compound	case	method	remark	result
In-Ga-O in the amorphous phase (In:Ga at. ratio 3:1)	In atom (bonded to 6 O; 3.70 Å from the defect) at an O vacancy (charge 0; the missing O was bonded to 3 In and 1 Ga; nearest metals Ga at 1.6 Å, In at 1.9 Å, In at 2.4 Å, In at 2.5 Å and In at 3.7 Å)	DFT-r2SCAN	not checked against measurements; a learned potential made the glass; with the core hole its sign may differ	initial-state indium 1s core-electron binding energy minus its mean value in the film without defects 0.03 eV; initial-state contribution to the In 1s binding energy shift, referenced to the same atom with no defect present -0.05 eV
B-Ta2O5	boron interstitial defect	r2SCAN with HSE06 band edges + a polaron self-interaction correction	a lower state may be missing; the host's gap is unsure	charge-state transition level (3+/2+) referenced to the VBM 3.96 eV; charge-state transition level (3+/2+) under the CBM 0.78 eV